- V<sub>4</sub>Mo<sub>4</sub>Cr (I4/mmm, No. 139): r2SCAN L* value 82, CIELAB red-green coordinate a* 0.00, CIELAB b* 2, chroma in the CIE L*a*b* colour space 2
- Ca<sub>3</sub>Cu<sub>2</sub>Ga<sub>7</sub> (R-3m, No. 166): r2SCAN L* value 83, CIELAB red-green coordinate a* 2, CIELAB b* 2, chroma in the CIE L*a*b* colour space 3
- TlPdTeO<sub>6</sub> (P-31c, No. 163): r2SCAN L* value 50, CIELAB red-green coordinate a* 6, CIELAB b* -9, chroma in the CIE L*a*b* colour space 11
- Fe2Rh4GaAl (P4/mmm): r2SCAN L* value 79, CIELAB red-green coordinate a* -1, CIELAB b* -2, chroma in the CIE L*a*b* colour space 2
- Hf<sub>6</sub>IrTe<sub>2</sub> (P-62m, No. 189): r2SCAN L* value 78, CIELAB red-green coordinate a* 1, CIELAB b* 1, chroma in the CIE L*a*b* colour space 1
- SrCaAl2 (Cmcm): r2SCAN L* value 82, CIELAB red-green coordinate a* 0.00, CIELAB b* 18, chroma in the CIE L*a*b* colour space 18
- Sc<sub>4</sub>NiRu<sub>2</sub>Zn (R-3m, No. 166): r2SCAN L* value 71, CIELAB red-green coordinate a* 4, CIELAB b* 1, chroma in the CIE L*a*b* colour space 4
- SrIrAl (P4/nmm, No. 129): r2SCAN L* value 78, CIELAB red-green coordinate a* 2, CIELAB b* 0.00, chroma in the CIE L*a*b* colour space 2
- TaPd5Cu2 (I4/mmm): r2SCAN L* value 82, CIELAB red-green coordinate a* -1, CIELAB b* 1, chroma in the CIE L*a*b* colour space 1
- BaAu2In5 (C2/m): r2SCAN L* value 87, CIELAB red-green coordinate a* 1, CIELAB b* 1, chroma in the CIE L*a*b* colour space 2
- Rh<sub>4</sub>CuAl<sub>3</sub> (R-3m, No. 166): r2SCAN L* value 75, CIELAB red-green coordinate a* 5, CIELAB b* -1, chroma in the CIE L*a*b* colour space 5
- NiPdAs (P-62m): r2SCAN L* value 77, CIELAB red-green coordinate a* 1, CIELAB b* 2, chroma in the CIE L*a*b* colour space 2
- MoNiP (P-62m, No. 189): r2SCAN L* value 76, CIELAB red-green coordinate a* 0.00, CIELAB b* 1, chroma in the CIE L*a*b* colour space 1
- La<sub>3</sub>ZnAl<sub>2</sub> (P4/mmm, No. 123): r2SCAN L* value 82, CIELAB red-green coordinate a* -2, CIELAB b* -5, chroma in the CIE L*a*b* colour space 6
- Sc<sub>4</sub>Pt<sub>7</sub>Ga<sub>6</sub> (Im-3m, No. 229): r2SCAN L* value 76, CIELAB red-green coordinate a* 4, CIELAB b* 3, chroma in the CIE L*a*b* colour space 5
- LaRhCuSn<sub>2</sub> (P2<sub>1</sub>/m, No. 11): r2SCAN L* value 73, CIELAB red-green coordinate a* -1, CIELAB b* 6, chroma in the CIE L*a*b* colour space 6
- CaAg<sub>2</sub> (Imma, No. 74): r2SCAN L* value 90, CIELAB red-green coordinate a* -1, CIELAB b* 2, chroma in the CIE L*a*b* colour space 3
- Mo<sub>2</sub>Fe (I4/mcm, No. 140): r2SCAN L* value 82, CIELAB red-green coordinate a* 1, CIELAB b* 1, chroma in the CIE L*a*b* colour space 1
- Rh<sub>2</sub>PtSb (P4/mmm, No. 123): r2SCAN L* value 85, CIELAB red-green coordinate a* -1, CIELAB b* 2, chroma in the CIE L*a*b* colour space 2
- SnTe<sub>2</sub> (R-3m, No. 166): r²SCAN+rVV10 L* value 72, CIELAB red-green coordinate a* -2, CIELAB b* 14, chroma in the CIE L*a*b* colour space 14
- Ti<sub>3</sub>Ru<sub>5</sub>P<sub>4</sub> (Pm, No. 6): r2SCAN L* value 80, CIELAB red-green coordinate a* -1, CIELAB b* 2, chroma in the CIE L*a*b* colour space 2
- La<sub>2</sub>Ni<sub>4</sub>InSn<sub>3</sub> (P-4m2, No. 115): r2SCAN L* value 72, CIELAB red-green coordinate a* 3, CIELAB b* 5, chroma in the CIE L*a*b* colour space 5
- Ag<sub>2</sub>Au<sub>2</sub>In (C2/m, No. 12): r2SCAN L* value 89, CIELAB red-green coordinate a* 0.00, CIELAB b* 5, chroma in the CIE L*a*b* colour space 5
- W<sub>2</sub>RhIr (Pmmm, No. 47): r2SCAN L* value 83, CIELAB red-green coordinate a* -3, CIELAB b* 1, chroma in the CIE L*a*b* colour space 4
- La3Pd7Au2 (R-3m): r2SCAN L* value 79, CIELAB red-green coordinate a* 0.00, CIELAB b* 1, chroma in the CIE L*a*b* colour space 1
- Zn(NH<sub>3</sub>)<sub>2</sub>Cl (C2/c, No. 15): r²SCAN+rVV10 L* value 27, CIELAB red-green coordinate a* 2, CIELAB b* -1, chroma in the CIE L*a*b* colour space 2
- HfZrAgAu (P4mm, No. 99): r2SCAN L* value 79, CIELAB red-green coordinate a* -2, CIELAB b* -5, chroma in the CIE L*a*b* colour space 5
- Ru4Ga3B2 (P4/mmm): r2SCAN L* value 72, CIELAB red-green coordinate a* 3, CIELAB b* -1, chroma in the CIE L*a*b* colour space 3
- YbAgSi (P-62m, No. 189): r2SCAN L* value 71, CIELAB red-green coordinate a* 0.00, CIELAB b* -1, chroma in the CIE L*a*b* colour space 2
- RhPdCuGa (F-43m, No. 216): r2SCAN L* value 79, CIELAB red-green coordinate a* -1, CIELAB b* 2, chroma in the CIE L*a*b* colour space 2
- TiTa<sub>3</sub>Ge<sub>2</sub>C<sub>2</sub> (P3m1, No. 156): r2SCAN L* value 76, CIELAB red-green coordinate a* 0.00, CIELAB b* 5, chroma in the CIE L*a*b* colour space 5
- ordered Ba<sub>0.2</sub>Sr<sub>0.8</sub>Mg (P4/mmm, No. 123): r2SCAN L* value 81, CIELAB red-green coordinate a* -5, CIELAB b* 0.00, chroma in the CIE L*a*b* colour space 5